Simulation summary

formula  symmetry  case  theory  remark  result
Ta2VC3  P4/mmm  -  HISS  -  near-Fermi-level density of states (DOS, window half-width ≈ 0.4 eV) 0.300 states/eV per atom
V2TaCrNb2C6  C2  -  r²SCAN  not the ground state; doubtful  near-Fermi-level density of states (DOS, window half-width ≈ 0.4 eV) 0.410 states/eV per atom; spin polarization P close to the Fermi level 9.26 %; max. atomic spin moment ms 2.235 Bohr magnetons
Sc8CuRuRh2  I4/mmm  -  r²SCAN+SOC  -  near-Fermi-level density of states (DOS, window half-width ≈ 0.4 eV) 0.988 states/eV per atom
Ag3Ga3S3Te2Se  P31m  lattice parameters set to In3Ga3S3Te2Se values  rVV10  -  near-Fermi-level density of states (DOS, window half-width ≈ 0.4 eV) 0.554 states/eV per atom